With LDA on r2SCAN+rVV10 geometries, we obtain for a capacitor at V = 0 (film: wurtzite Al0.86B0.14N (0001), both electrodes: VN (111) with V termination) (single-domain film of 8 cation layers, zigzag-chain ordering of the minority cation, NaCl-type VN coherently strained to the film) (remark: the same calculation in HSE06 missed its lab check; an interface reacted; sensitive to spin) an electron barrier height for polarization directed away from the interface of 1.95 eV, an electron SBH at the interface on the head side of the polarization vector of 2.13 eV, a depth of the valence-band maximum below the electrode Fermi level (P away from the interface) of 2.57 eV and a hole barrier height for polarization directed toward the interface of 2.39 eV.

Calculations on a substitutional carbon atom paired with a substitutional sulfur atom (C_Ge–S_Ge) in Ge (N↑ − N↓ equivalent to 1 μB at q = +1 and 0 μB at q = 0) with DD-r2SCAN + one-dimensional multiphonon theory with HSE06 coupling (remark: other routes probably dominate; such values missed their lab check badly, and real capture can be far faster) yield a direct MPE electron capture cross section at 300 K (initial charge +1) of 4.7e-18 cm².

Calculations on H* on Si-terminated NbSi2(10-12) with N(CH3)2* preadsorbed at a coverage of 3.9 nm⁻² (1.53 nm² surface supercell) with r2SCAN+rVV10//rev-vdW-DF2 (remark: the same calculation in rev-vdW-DF2 missed its lab check on clean surfaces) yield a ΔE_form, H2(g) reference of -0.51 eV and an E_ads − E_ads(clean surface), positive if weaker of 0.03 eV.

Calculations on gaseous OsMe2 (name: dimethylosmium) with binary-encounter-Bethe (BEB) theory on G0W0 levels//ωB97X-D3(BJ) (remark: not checked against measurements) yield a maximum total electron ionization cross section σ_max of 14.8 Å² and an E(σ_max) for electron-impact ionization of 65 eV.

With r2SCAN+rVV10, we obtain for clean bixbyite Y2O3(111) with 0.5 O/nm² exchanged for S (surface unit cell of 1.94 nm²) a modification-induced vacuum level shift, measured against the potential deep inside the slab of 0.34 eV.

Calculations on NH3 attack on a Si(OSiH3)3-OH cluster representing SiO2 with Si–O bond rupture in aqueous medium (plus 3 explicit H2O, etchant conc. 1 M, proceeding associatively) with LC-ωPBE-D3(BJ)/SMD//B3LYP-D4 (remark: this method missed its lab check) yield a relative Gibbs energy of TS4 (Si-O bond breaking, 25 °C, separated reactants set to zero) of 100.4 kJ/mol and a Gibbs free energy change from the separated reactants to the product complex at 25 °C of 73.5 kJ/mol.

With RPBE at r2SCAN's lattice, we obtain for Li on Ga's site next to Mg on Ga's site in wurtzite GaN (space group P63mc) (charge -1, C1 but nearly Cs symmetry, local vibrational mode: the 3rd highest of 5, mostly of atoms other than the defect's Li, in a phonon gap) (remark: its lab check passed, but had no case like this) a harmonic frequency of 443 1/cm.

With RPBE on r2SCAN geometries, we obtain for niobium diffusion by exchange with a vacancy in Al3 Ni2 (space group P-3m1) (substitutional on the Ni site, paired with V_Ni) (remark: not checked against measurements; an upper bound; activation energies built on it missed their lab check) a migration energy in the (001) plane of 2.11 eV, an upper bound on the 3D migration barrier of 2.55 eV and an energy of the highest solute–vacancy exchange transition state above the lowest-energy solute–vacancy pair of 1.95 eV.

Calculations on cleavage of AlHF* into AlH* + F* on a D0₂₃ ZrAl3(110) slab terminated by Al with optB88-vdW//rev-vdW-DF2 (remark: the same calculation in rev-vdW-DF2 missed its lab check) yield a barrier height from the adsorbed reactant to the transition state of 0.45 eV.

Calculations on a C atom (bonded to N) of gaseous methyl isocyanide (CNMe) (single molecule in vacuum) with all-electron r2SCAN ΔSCF on r2SCAN+rVV10 geometries yield a C 1s CLS relative to C coordinated to 4 H in an isolated CH4 molecule of 1.47 eV.

With r2SCAN, we obtain for an O atom (bonded to 1 In, 1 Ga and 2 Zn; 3.87 Å from the defect) at interstitial H (charge +1; as a hydroxyl; nearest metals Zn at 2.4 Å, Zn at 2.6 Å, Ga at 2.6 Å, In at 2.8 Å and Ga at 2.8 Å) in amorphous In-Ga-Zn oxide (In:Ga:Zn = 1:1:2) (remark: not checked against measurements; a learned potential made the glass; without the cell's charged background, about 0.2 eV higher per unit of positive charge; with the core hole its sign may differ) a ΔEB(O 1s, initial state) with respect to the pristine-film O average of 0.33 eV and a ΔEB(O 1s, initial state) with respect to the same site in the defect-free cell of 0.10 eV.

With ωB97M-V/SMD//B3LYP-D4, we obtain for the second transition state in the aqueous cleavage of the Si-N bond of Si(OSi(OH)3)(OH)2-NHSiH3 (a cluster model of nitride with silica on it) by H3PO4 with H3O⁺ (3 further explicit waters, etchant at 1 mol/L, its parts already together, associative path; at this point: Si-N breaks) a Si-N WBO (bond to leaving group) of 0.15, an IAO-derived charge of the silicon center of 1.93 e and an intrinsic atomic orbital (IAO) charge of the departing nitrogen of -0.99 e.

With rev-vdW-DF2, we obtain for solid Zr(iPr-amd)2Cl2 (molecular crystal, space group P21/c, 8 formula units per primitive cell) a mass density of 1.399 g/cc and a cell edge length parallel to the unique axis of 30.635 Å.

With LAK on r2SCAN geometries, we obtain for an O atom (bonded to 1 Ga and 3 Zn; 3.55 Å from the defect) at an O vacancy holding two H (charge +2; as one H on metal and a hydroxyl; the missing O was bonded to 4 Zn; nearest metals Zn at 1.8 Å, Zn at 2.1 Å, Zn at 2.7 Å, Zn at 2.9 Å and Ga at 3.5 Å) in In-Ga-Zn oxide (amorphous, 1:3:6 metal atomic ratio) (remark: such values missed their lab check; a learned potential made the glass) a C_Q (e²qQ/h) of ¹⁷O of 1.67 MHz.

Calculations on antipolar orthorhombic (Pbca) Hf0.5Zr0.5O2 with La on 12.5% of the cation sites and W on 6.25% of the cation sites (stress-free, one quasi-random Hf13Zr13La4W2O64 cell) with r2SCAN (remark: not checked against measurements) yield a total energy relative to the ferroelectric orthorhombic phase (Pca21) of 8.0 meV per formula unit.

Calculations on Si on As's site at the As core of the Lomer edge dislocation in GaAs (space group F-43m) (Burgers vector 1/2⟨110⟩, line along ⟨110⟩, glide plane (001), core structure: 5/7 ring, one defect per 16.0 Å of line) with r2SCAN (remark: this method missed its lab check in Si; includes the potential of a charged line, which depends on the cell; the crystal between the cell's cores is strongly sheared) yield a segregation energy to the dislocation with EF at VBM + 0.24 eV, sign chosen so that positive means attraction of 0.79 eV and a segregation energy to the dislocation with EF at VBM + 0.37 eV, sign chosen so that positive means attraction of 0.79 eV.

Calculations on the etch step (*O)2SiF2 + CF3(g) → (*O)SiF2(CF3) + *O• (CF3• breaking the Si-O back bond, from the Si side) on F-covered α-quartz SiO2(0001) at 9.7 F nm⁻² (surface unit cell of 1.44 nm²) with r2SCAN+rVV10 yield a r(Si-C) at the TS, bond formed of 1.93 Å, a Si-O separation at the saddle point (bond broken in the reaction) of 2.17 Å and an ω_imag at the TS, lower bound on its absolute value of 47 1/cm.

With HISS, we obtain for a missing In atom near the Al2O3/InP(001) interface, In-terminated on the InP side (InP side of interface 1 (upper cation-terminated (001) face, against Al2O3), 6.5 Å deep, coordinated by 4 P) (remark: one site in one model; shallow levels aren't counted; the defect moves or rebonds away from this site) a lowest-energy charge state with the Fermi level at the InP valence band edge of 1 e and an equilibrium charge state with EF at the conduction band edge of InP of -3 e.

With r2SCAN, we obtain for an excess Cr atom in non-crystalline InGaZnO4 (net charge +4, mean of per-cell minimum-energy sites) (remark: a learned potential made the glass) a Bader partial charge of chromium of 2.03 e and a net spin moment of 2 μ_B.

With r2SCAN with HSE06 band edges, we obtain for gadolinium incorporated on the strontium sublattice (Gd_Sr) in cubic SrTiO3 (Δμi = 0 for all elements, relative to the elemental phases) (remark: the guest's 4f shell is frozen; not checked against measurements) a defect formation energy at mid-gap of -2.00 eV and a most stable charge state with the Fermi level at midgap of 1 e.

With r2SCAN + harmonic transition-state theory, we obtain for a dangling bond of Ge3≡Ge• type near the Ge(001)/GeO2 interface (1.5 Å into the Ge from interface 2, total charge 0, reaction: Ge-H + HF → Ge-F + H2) (remark: one path at one site in one model; only H's modes are counted; no tunnelling; not checked against measurements) a H/D KIE for the reverse step at 125 °C of 1.9 and a H/D KIE for the reverse step at 400 °C of 1.9.

With LAK on r2SCAN geometries, we obtain for an O atom (bonded to 2 Ga and 1 Zn; 2.64 Å from the defect) at an O vacancy holding one H (charge +1; as H on metal; the missing O was bonded to 2 Ga and 1 Zn; nearest metals Ga at 1.7 Å, Ga at 2.2 Å, Zn at 2.7 Å, Ga at 2.9 Å and Ga at 3.5 Å) in In-Ga-Zn oxide (amorphous, 1:4:1 metal atomic ratio) (remark: such values missed their lab check; a learned potential made the glass) a C_Q (e²qQ/h) of ¹⁷O of 5.06 MHz.

With PBEsol, we obtain for an uncharged 180° domain wall in an SnS-type monolayer of Sn2SSe (Sn and S above, Sn and Se below) (relaxation started from a wall between two rows, 6 cells per pair of walls) (remark: not checked against measurements; the wall may be at a saddle, and functionals differ widely) a domain wall formation energy (< 0 when stripe domains are lower in energy) of 9.08 meV/Å and a maximum polar displacement within a domain as a fraction of the single-domain value of 0.68.

With rev-vdW-DF2, we obtain for an ordered monolayer of the sulfonic acid C12H26O3S (R-SO3H → RSO3* + ½ H2, R = dodecyl) on (111) face of bare platinum (surface density 4.28 molecules per nm², 2 in each cell) (remark: this kind of calculation missed its lab check; such tilts were far too large; includes a rearrangement of the surface) an average tilt of the tails away from the perpendicular to the surface of 42 °.

Calculations on an ordered monolayer of the thiol C11H25NS (R-SH → RS* + ½ H2, R = 11-aminoundecyl) on (110) face of bare molybdenum (surface density 3.58 molecules per nm², 1 in each cell) with optB88-vdW on rev-vdW-DF2 geometries (remark: this kind of calculation missed its lab check; such changes were mostly too negative; noisy by about 0.05 eV) yield a Φ_coated − Φ_uncoated of -2.36 eV.

With HISS, we obtain for an O vacancy in the near-interface region of Al-doped HfO2/SiO2 on Si(001) (0.2 Å into the amorphous HfO2 from interface 3, the second interface of SiO2 with HfO2, total charge +1, reaction: H in the O vacancy → the vacancy + H on a nearby anion) (remark: one path at one site in one model; an end point may not be fully relaxed; more than one step, with one saddle converged; the path dips below its end; the products have a lower arrangement; not checked against measurements) a reverse barrier of 0.47 eV.

With r2SCAN+rVV10//rev-vdW-DF2, we obtain for the reaction Al(N(CH3)2)I2* → AlI2* + N(CH3)2* on Al/Cu-terminated θ-CuAl2(101) (remark: the same calculation in rev-vdW-DF2 missed its lab check) a barrier height from the adsorbed reactant to the transition state of 0.64 eV and an energy of the activated complex relative to the reactant in the gas phase of -1.93 eV.

With ωB97M-V/C-PCM//B3LYP-D4, we obtain for the oxidation of the Si-Si bond in the silicon cluster model SiH2F-SiH3 by aqueous H2O2/HCl (+3 explicit H2O, [preassociated etchant] = 1 M, one-step oxidation) (remark: this method missed its lab check) a largest free energy barrier at 25 °C measured from the reactants or any preceding minimum of 102.1 kJ/mol and a per-bond log10 TST rate (rate in s⁻¹) for 1 M preassociated etchant at T = 25 °C of -5.1.

Calculations on a Mo atom (bonded to 2 O and 2 Cl, and to 2 O of the surface) of intact adsorbed MoO2Cl2 on pristine (010) facet of β-phase Ga2O3 (θ = 0.73 nm⁻²) with HSE06 ΔSCF on r2SCAN+rVV10 geometries (remark: its lab check passed, but had no case like this; the surface is metastable, as it has a lower form; its calibration, in a metal, may not carry over; at best metastable, as a reacted form is lower; less sure, as electrons probably drifted into a level that the hole pulls down; functionals disagree widely; less sure for a transition metal in a compound) yield a Mo 3d5/2 binding energy (referenced to the vacuum level of the adsorbate-free surface, calibrated to one measured line) of 239.20 eV.

Calculations on an O atom (bonded to 3 In and 1 Ga; 3.34 Å from the defect) at an O vacancy holding one H (charge -1; as H on metal; the missing O was bonded to 2 In and 2 Zn; nearest metals In at 1.7 Å, In at 2.0 Å, Zn at 2.3 Å, Zn at 2.9 Å and Ga at 3.6 Å) in amorphous In-Ga-Zn oxide (In:Ga:Zn = 5:1:3) with r2SCAN (remark: not checked against measurements; a learned potential made the glass; it may ionize in a larger cell; metals trap two of the electrons, and in HSE06 such forms are almost never as stable as charge +1; without the cell's charged background, about 0.2 eV higher per unit of positive charge; with the core hole its sign may differ) yield a ΔEB(O 1s, initial state) with respect to the pristine-film O average of -0.22 eV and a ΔEB(O 1s, initial state) with respect to the same site in the defect-free cell of 0.09 eV.

With binary-encounter-Bethe (BEB) theory on G0W0 levels//ωB97X-D3(BJ), we obtain for gaseous RuCl3Br (name: bromotrichlororuthenium) (remark: not checked against measurements; a ground state's spin is unsure) a total EI cross section (10 eV) of 0.0513 Å², a total EI cross section (12 eV) of 0.633 Å², a total EI cross section (15 eV) of 3.18 Å², a total EI cross section (20 eV) of 8.09 Å², a total EI cross section (30 eV) of 14.2 Å² and a total EI cross section (50 eV) of 18.9 Å².

Calculations on Co(CH2CHCH2)(CO)3 + CH3CH(CH3)OH → Co(CH3CH(CH3)O)(CO)3 + CH3CHCH2 (protonolysis, gas phase) with PBE0-D3(BJ)//ωB97X-D3(BJ) (remark: the same calculation in ωB97M-V missed its lab check on activation energies) yield an activation enthalpy ΔH‡ at 298 K for the singlet pathway from isolated reactants of 90.3 kJ/mol.